crystal & space group & method & volume [Å³ per atom] \\
\hline
Ga₄As & P-43m & LDA & 21 \\